DFT results

Calculations on the etch step (*Si)(*SiH)2SiH + HF(g) → (*SiH)2SiHF + *SiH (HF breaking the Si-Si back bond) on Si(110):H (1 H per top Si) (1.25 nm² cell) with HSE06-D3(BJ)//r²SCAN+rVV10 (remark: its k-points omit Γ, so the gap may be too wide) yield a theoretical pre-reaction bandgap of the thin slab with surface states of 2.51 eV, a vacuum-referenced highest occupied eigenvalue of the slab prior to the step of -5.54 eV, a position of the slab's lowest empty level prior to reaction, with the vacuum level set to zero of -3.03 eV, a theoretical thin-slab band gap including surface states at the transition state of 2.39 eV and a theoretical thin-slab band gap including surface states with the products adsorbed of 2.54 eV.
Calculations on the etch step (*O)3Si(SH) + HF(g) → (*O)2SiF(SH) + *OH (HF breaking the Si-O back bond) on α-cristobalite SiO2 cut along the (101) plane and hydroxylated to 4.9 Q³ Si–OH groups per nm² (1.63 nm² cell) with HSE06-D3(BJ)//r²SCAN+rVV10 yield a theoretical pre-reaction bandgap of the thin slab with surface states of 6.45 eV, a vacuum-referenced highest occupied eigenvalue of the slab prior to the step of -7.90 eV, a position of the slab's lowest empty level prior to reaction, with the vacuum level set to zero of -1.45 eV and a theoretical thin-slab band gap including surface states with the products adsorbed of 6.61 eV.
With HSE06-D3(BJ)//r²SCAN+rVV10, we obtain for the etch step (*N)3Si(NH2) + HF(g) → (*N)3SiF + NH3(g) (HF replacing NH2, with a neighbouring group of the surface as the proton's relay) on β-Si3N4(10-10) surface with 4.5 NH2 groups and 4.5 NH groups per nm² (1.32 nm² cell) a theoretical pre-reaction bandgap of the thin slab with surface states of 4.67 eV, a vacuum-referenced highest occupied eigenvalue of the slab prior to the step of -5.52 eV, a position of the slab's lowest empty level prior to reaction, with the vacuum level set to zero of -0.85 eV, a theoretical HOMO–LUMO gap of the thin slab after the step (including surface states, any gaseous product removed) of 4.87 eV, a vacuum-referenced energy of the slab's highest occupied state after reaction and desorption of any volatile product of -5.69 eV and a bottom of the slab's unoccupied states relative to vacuum at the end of the step, with any evolved gas removed of -0.82 eV.